formula & symmetry & system & method & remark & result \\
\hline
V_N near the Si$_{3}$N$_{4}$/GaN interface on the polar faces of GaN & - & 3.9-Å depth in GaN relative to interface 1, (0001) (Ga-polar) GaN face adjoining Si$_{3}$N$_{4}$, bonded to 4 Ga atoms & HISS & one site in one model; the same calculation in HSE06 missed its lab check & +3/+1 trap level above the GaN valence band edge 0.87 eV; +1/0 trap level above the GaN valence band edge 3.34 eV; 0/-1 trap level above the GaN valence band edge 3.64 eV \\
amorphous In2O3 & - & O atom (bonded to 4 In; 3.90 Å from the defect) at an O vacancy holding two H (charge +2; as one H on metal and a hydroxyl; the missing O was bonded to 4 In; nearest metals In at 2.0 Å, In at 2.3 Å, In at 2.4 Å, In at 3.0 Å and In at 3.7 Å) & LAK on r²SCAN geometries & such values missed their lab check; a learned potential made the glass & oxygen-17 quadrupolar coupling C_Q 1.42 MHz \\
boron–antimony neutral-atom pair in isolation & - & lowest electronic state found, head-on collision, vs. center-of-mass energy & scalar-relativistic Hartree-Fock & not checked against measurements & r$_{min}$ at 1000 eV 0.4033 Å; r$_{min}$ at 3000 eV 0.2546 Å \\
RuAl (ruthenium aluminide) & Pm$\bar{3}$m & free-standing (100) nanofilm (thickness 1.04 nm), conduction along [011] at 300 K, ordered array of 5.6 nitrogen adatoms per nm² on the upper face of 7 atomic layers ending in aluminum on both sides & RPBE on rescaled r²SCAN geometries & not checked against measurements & ballistic electrical conductance per unit transverse length 7.38 G₀/nm; specific ballistic conductance G$_{b}$/A 0.541 ×10¹⁵ S/m²; ballistic conductance per unit area relative to bulk 0.408; conductivity relative to bulk at the same constant relaxation time 0.437; ballistic conductance ratio G/G$_{clean}$ (same crystallographic direction) 0.750 \\
bare molybdenum(110) & - & reaction [C5H7O2]* + Mo(MeCp)(CO)2(NO) → [C5H7O2]Mo(MeCp)(CO)(NO)* + CO (Mo(MeCp)(CO)2(NO) = dicarbonyl(methylcyclopentadienyl)(nitrosyl)molybdenum) at a full inhibitor layer of acetylacetone (enol) (bound by Hacac → C5H7O2* + ½ H2; 3.3 per nm²), lateral cell area: 1.54 nm² & r²SCAN+rVV10 & not checked against measurements; an unconfirmed saddle & apparent activation energy relative to the separated reactants 2.02 eV; E$_{TS}$ − E$_{IS}$, with the adsorbed state as initial state (IS) 2.67 eV \\
LiMo6S8 & R-3 & r2SCAN structure & HSE06 hybrid DFT & - & average Fermi velocity 2.62 ×10⁵ m/s \\
amorphous Al$_{2}$O$_{3}$ bearing 7.2 OH groups per square nanometer & - & C atom (bonded to 3 H and C; C-C 1.48 Å) of intact adsorbed acetone, adsorbate coverage of 0.90 per nm² & r²SCAN+rVV10 & one small patch, and a learned potential made the glass; the surface is metastable, as it has a lower form & d$_{min}$(C–H) 1.09 Å; maximum bond distance r$_{max}$(C–H) 1.11 Å; vertical distance above the highest heavy atom of the adsorbate-free surface 1.2 Å \\
GaAs (gallium arsenide) & - & Mn dopant on a Ga site ($\mathrm{Mn_{Ga}}$), net charge: -1, unpaired electrons: 5, free-carrier scattering omitted & r²SCAN + T-matrix and Boltzmann transport & this method missed its lab check on dopants that give free carriers; the defect's scattering is probably a little low; leaves out scattering by the defect's spin or reorientation & κ$_{ph}$ (T = 300 K, n$_{def}$ = 1 × 10¹⁷ cm⁻³) 42.6 W/(m·K); κ$_{lat}$(300 K) at a defect concentration of 1×10¹⁸ cm⁻³ 42.4 W/(m·K); κ$_{L}$ at 300 K with 1 × 10¹⁹ defects/cm³ 40.8 W/(m·K); lattice thermal conductivity at 300 K for a defect concentration of 1 × 10²⁰ cm⁻³ 31.6 W/(m·K); lattice thermal conductivity at 300 K for a defect concentration of 1 × 10²¹ cm⁻³ 15.9 W/(m·K) \\
gaseous Mo(CO)2(PMe3) & - & name: dicarbonyl(trimethylphosphine)molybdenum & ωB97M-V without VV10//ωB97X-D3(BJ) & - & dipole moment μ 6.17 D \\
YAG (YAG) & - & W interstitial ($\mathrm{W_{i}}$) & DD-RSH-CAM & - & W–O nearest-neighbour bond length for charge +6 1.78 Å; W–O nearest-neighbour bond length for charge +5 1.83 Å; W–O nearest-neighbour bond length for charge +4 1.88 Å; W–O nearest-neighbour bond length for charge +3 2.02 Å; W–O nearest-neighbour bond length for charge +2 2.00 Å; W–O nearest-neighbour bond length for charge 0 2.16 Å \\
gas-phase reaction SiH(NMe2)3 + NH3 → SiH(NH2)(NMe2)2 + HNMe2 & - & - & CCSD(T)//PBE0-D3(BJ) & not checked against measurements & reaction enthalpy at 298 K 5.8 kJ/mol \\
hydrolysis of the Ga–As bond in the GaAs cluster model Ga(OH)$_{2}$(H$_{2}$O)-AsH$_{2}$ by H2O in aqueous solution & - & hydrolysis in pure water, 6 additional explicit water molecules & r²SCAN-D4/SMD//B3LYP-D4 & this method missed its lab check; includes the metal's uptake of water; the metal may hold too few waters & ΔG$_{RC}$ relative to isolated reactants (T = 25 °C) -21.4 kJ/mol; ΔG(TS1) vs. separated reactants (H transfer, 25 °C) 46.3 kJ/mol; free-energy change at 25 °C from the separated reactants to the intermediate with the bond unbroken and no new group besides water on the metal 2.5 kJ/mol; relative free energy of the product complex (PC) at 25 °C, with the sum of the isolated reactants set to zero -16.2 kJ/mol \\
RuSi (ruthenium monosilicide) & Pm$\bar{3}$m & free-standing (110) nanofilm (thickness 0.62 nm), 3 monolayers & RPBE on rescaled r²SCAN geometries & this method missed its lab check on elements' work functions & work function Φ 4.73 eV \\
monoclinic ZrO2 & P21/c & interstitial H, charge +1, C1 symmetry, local vibrational mode: the 2nd highest of 2, a bend or wag of H across its bond to O & r2SCAN meta-GGA & - & proportion of the vibrational mode's kinetic energy localised on the hydrogen of the defect 0.88; squared amplitude of the normalised mass-weighted eigenvector on one O atom at a distance of 0.98 Å from the defect H 0.06 \\
monoclinic HfO2 & P21/c & C on O's site next to Sn on Hf's site, charge +2, at a 3-fold site of O, C1 symmetry & RPBE at r²SCAN's lattice & - & interatomic distance d_C–O from the defect C, averaged over 2 adjacent O atoms 1.420 Å \\
amorphous SiO2 with 4.1 OH per nm² & - & reaction O-H* + Hf(NMe2)4 → O-Hf(NMe2)3* + HNMe2 (Hf(NMe2)4 = tetrakis(dimethylamido)hafnium) at a full inhibitor layer of butanoic acid (bound by nPrCOOH + OH* → C4H7O2* + H2O; 3.4 per nm²), less one molecule per cell,, 1.45 nm² cell, gas at 10 Pa & transition-state theory on optB88-vdW//r²SCAN+rVV10 & not checked against measurements; from a constrained structure, not a true saddle; one patch of a glass that a learned potential made; the slab has a lower form; the true top may be higher; with estimated vibrations & log10 of the surface reaction rate constant relative to the adsorbed state, k in s⁻¹, T = 250 °C 11.5 \\
gas-phase reaction Rh(hfac)(chd) → Rh(hfac) + chd & - & chd: 1,3-cyclohexadiene, hfac: hexafluoroacetylacetonato & a collision-limit estimate on PBE0-D3(BJ) & not checked against measurements; a ground state's spin is unsure & upper bound on log10(k∞/s⁻¹) at 200 °C -13.5; upper bound on log10(k∞/s⁻¹) at 300 °C -7.5; upper bound on log10(k∞/s⁻¹) at 400 °C -3.2 \\
tetragonal (P42/nmc) Hf0.5Zr0.5O2 with Gd on 6.25% of the cation sites and compensating vacancies on 1.56% of the O sites & - & clamped to the polar phase's (111) plane at -2% biaxial strain, in its own lowest orientation, one quasi-random Hf15Zr15Gd2O63 cell & DFT (PBEsol) & not checked against measurements; the tetragonal cell is distorted, and is tetragonal only on average & min(a$_{pc}$, b$_{pc}$, c$_{pc}$) 5.085 Å; b$_{pc}$ (a$_{pc}$ ≤ b$_{pc}$ ≤ c$_{pc}$) 5.111 Å; largest of the three pseudocubic cell lengths 5.202 Å \\
Si (silicon) & - & Bi–Zn defect pair ($\mathrm{Bi_{Si}}$–$\mathrm{Zn_{Si}}$), charge -1, atom: Zn with 3 Si at 2.32 Å and 1 Bi at 2.65 Å, part of the defect & r²SCAN ΔSCF & such values missed their lab check, which had only other elements; one k-point can split like atoms by about 0.3 eV & Zn 2p binding energy minus that of zinc substituting for silicon in charge state -2 0.66 eV; initial-state contribution to the Zn 2p core-level shift relative to substitutional Zn on the Si site in charge state -2 0.49 eV; final-state contribution to the Zn 2p core-level shift relative to Zn on the Si site in charge state -2 0.17 eV \\
antimony–thallium neutral-atom pair in isolation & - & most stable electronic state found within the spin-unrestricted approach & scalar-relativistic r²SCAN & - & expectation value of the S² operator with the atoms 0.4 Å apart 2.01; expectation value of the S² operator with the atoms 0.45 Å apart 2.01; expectation value of the S² operator with the atoms 0.5 Å apart 1.00; expectation value of the S² operator with the atoms 0.6 Å apart 6.01; expectation value of the S² operator with the atoms 0.7 Å apart 2.01; expectation value of the S² operator with the atoms 0.8 Å apart 2.01 \\
H interstitial in a TiN(001)/monoclinic HfO$_{2}$(010)/TiN(001) stack containing 7.5 additional O per nm² & - & in m-HfO$_{2}$, 6.6 Å from the electrode surface plane at interface 1, areal density 9.4×10¹³ cm⁻² & r2SCAN meta-GGA & one site in one model; only one void was searched; not checked against measurements & formation energy at the Fermi energy of the electrode, using the H$_{2}$ molecule as the chemical potential reference 0.81 eV \\
bare ruthenium(0001) & - & reaction HfCpCl3 → Hf(C5H5)Cl2* + Cl* (HfCpCl3 = trichloro(cyclopentadienyl)hafnium) at a full inhibitor layer of (dimethylamino)trimethylsilane (bound by SiMe3(NMe2) → SiC5H14N* + ½ H2; 1.9 per nm²), less one molecule per cell,, surface cell area 1.57 nm², p = 10 Pa & transition-state theory on r²SCAN+rVV10 & not checked against measurements; an unconfirmed saddle; with estimated vibrations & Arrhenius activation energy E$_{a}$ with the adsorbed state as initial state, T = 250 °C 0.19 eV; log10 of the prefactor of the reaction from the adsorbed state in s⁻¹ at 250 °C 13.1; log10 of the surface reaction rate constant relative to the adsorbed state, k in s⁻¹, T = 250 °C 11.2; log10 of the back-reaction rate constant in s⁻¹ at 250 °C 10.7; log10 of the one-way (forward) rate per site in s⁻¹ at 250 °C, with no reverse reaction 4.1 \\
amorphous In-Ga oxide (In:Ga = 1:1) & - & O atom (bonded to 3 Ga at 1.85 to 1.91 Å), defect-free, quenched sample 2 & HSE06 on r²SCAN geometries & such values missed their lab check; a learned potential made the glass & oxygen-17 quadrupolar coupling C_Q 6.17 MHz \\
InGaZnO$_{4}$ (IGZO) & P2/m & Al–vacancy defect pair ($\mathrm{Al_{Zn}}$–$\mathrm{V_{In}}$), Ga and Zn ordered in rows, charge -1, spin 1/2, on the In site with 6 O at a mean 2.19 Å, about Cs symmetry, nucleus: In with 6 O at 2.11 to 2.29 Å, 3.97 Å from the atom with the most spin, mean of 2 alike & PBEsol on HSE06 geometries & the isotropic part lacks core polarization & isotropic hyperfine coupling constant a$_{iso}$ for ¹¹⁵In -13.6 MHz; ¹¹⁵In anisotropic HF coupling A$_{aniso}$ (A∥ = A$_{iso}$ + 2A_aniso) 0.18 MHz \\
W(110) surface reaction step Al(CH$_{3}$)$_{2}$(s) + WO$_{2}$Cl$_{2}$(s) → Al(CH$_{3}$)$_{2}$Cl(s) + WO$_{2}$Cl(s), with (s) denoting an adsorbed surface species & - & - & r²SCAN+rVV10//rev-vdW-DF2 & the same calculation in rev-vdW-DF2 missed its lab check; a pose with a barely broken bond is lower; only an estimate, as no saddle converged & activation energy relative to the separately adsorbed reactants 0.11 eV \\
unsaturated bond on a Si atom bonded to three O atoms, close to the interface of SiO$_{2}$ on Si$_{0.75}$Ge$_{0.25}$(001) strained to match Si & - & 3.6 Å into the amorphous SiO2 from interface 2, total charge 0, reaction: Si-F + H2O → Si-OH + HF & RPBE + transition-state theory with a kT/h prefactor & one path at one site in one model; not checked against measurements & log10 of the zero-point-energy-corrected forward reaction frequency in Hz (s⁻¹) at 125 °C -1.0; log10 of the zero-point-energy-corrected forward reaction frequency in Hz (s⁻¹) at 400 °C 4.9 \\
aqueous Ga-O scission with the HF/H$_{3}$O⁺ pair as the etchant (Ga(OH)$_{2}$(H$_{2}$O)-OGa(OH)$_{2}$(H$_{2}$O) cluster for Ga$_{2}$O$_{3}$) & - & extra explicit H2O: 3, etchant: 1 mol/L, preassociated, pathway: metal binds incoming ligand first & ωB97M-V/SMD//B3LYP-D4 & this method missed its lab check; includes the metal's uptake of water; the metal may hold too few waters; forms with a further bridge, which can be much lower, were left out & electronic energy of the pre-reaction complex with respect to the separated reactants -135.7 kJ/mol; TS1 electronic energy relative to the free reactants (Ga-F bond forms) -97.8 kJ/mol; electronic energy of the intermediate (bond intact, new non-water ligand on the metal) relative to separated reactants -182.9 kJ/mol; ΔE(TS2, Ga–O cleavage + H transfer) vs. separated reactants -130.5 kJ/mol; ΔE$_{el}$(separated reactants → product complex) -144.0 kJ/mol \\
GaP (gallium phosphide) & - & Ta dopant on a Ga site ($\mathrm{Ta_{Ga}}$), growth conditions chosen to minimise the dopant's formation energy, chemical potentials of -1.85 eV (Ta) and -0.85 eV (Ga) referenced to the elements & r²SCAN with HSE06 band edges & not checked against measurements & midgap formation energy 2.94 eV \\
threefold-coordinated Si atom bonded to two Si and one O near the interface in HfO$_{2}$ on Si(001) with a nitrided SiO$_{2}$ interlayer & - & 0.4 Å into the Si from interface 1, the upper (001) face of Si against SiO2, total charge 0, reaction: Si• + H2 → Si-H + H & HSE06 + transition-state theory with a kT/h prefactor & one path at one site in one model; the released atom ends up bonded, not free; this method missed its lab check & log10 of the zero-point-energy-corrected forward reaction frequency in Hz (s⁻¹) at 125 °C 3.7; log10 of the zero-point-energy-corrected forward reaction frequency in Hz (s⁻¹) at 400 °C 7.7 \\
CHCHC(CHC)CHC adsorbed on Co(0001) & - & - & RPBE//rev-vdW-DF2 & the same calculation in rev-vdW-DF2 missed its lab check & formation energy relative to CH$_{4}$(g) and H$_{2}$(g) 10.66 eV \\
MgAg$_{2}$In & Fm$\bar{3}$m & - & r2SCAN meta-GGA & not checked against measurements; the lattice has imaginary phonons at 295 K in one or more functionals & squared free-carrier (Drude) plasma energy 59.5 eV² \\
H loss from SiH$_{2}$N(C(CH$_{3}$)(NCH$_{3}$))(CH$_{3}$)* to give SiHN(C(CH$_{3}$)(NCH$_{3}$))(CH$_{3}$)* + H* on the Ir(111) facet & - & - & rev-vdW-DF2 & this method missed its lab check; the saddle is mainly another motion than the bond's breaking & forward barrier E$_{a}$,fwd, referenced to the adsorbed reactant 0.02 eV \\